Computed values

Formula, Space group, System, Functional, Remark, Result
RhCo2, No. 227, "neutral Co vacancy, 24-atom simulation cell", HSE06, -, density of states N(E) averaged over approximately EF ± 0.4 eV 0.385 states/eV per atom; spin polarization near the Fermi level -46.11 %; total spin magnetic moment of the cell 37.05 μ_B; highest spin moment of any atom 2.271 μ_B
B1 uranium antimonide (0 0 1), -, slab thickness = 12.2 Å, PBEsol+SOC, -, surface energy σ 0.81 J m-2
Y2Ru3Co, No. 166, "Hf substituting for Y, 25% Hf-doped", r²SCAN, -, density of states N(E) averaged over approximately EF ± 0.4 eV 0.854 states/eV per atom; spin polarization near the Fermi level -13.93 %; total spin magnetic moment of the cell 1.512 μ_B; highest spin moment of any atom 1.563 μ_B
calcium orthogermanate, No. 70, -, r²SCAN, -, lattice constant a 6.308 Å; b-axis lattice constant 10.11 Å; cell parameter along the c axis 12.24 Å
Zr2Pt3Se10, No. 164, "Sb substituting for Se (site 4 of 5), on 1 of 30 sublattice sites", TM, doubtful: it includes the strain energy of another functional's geometry, ΔE_sub 2.14 eV
Co5Te6 (10-11), No. 148, slab thickness = 16.2 Å, r²SCAN, -, mean distance to the closest neighbouring atom 2.498 Å; geometric slab thickness excluding atomic radii 15.15 Å; minimum atomic pair distance r_min 2.383 Å
CuAl2AsSe2, No. 119, -, PET-OMat-S (machine-learned potential), -, lowest optical phonon frequency at Γ (imaginary shown as negative) 65.54 cm^-1
Mg3Al2Pb10S15, No. 8, distant dopant pair, PBEsol, "doubtful: the cells may differ in a second way, such as a distortion that only some of them made, so their differences needn't come from the stated change", energy change ΔE on forming the pair from isolated defects 0.065 eV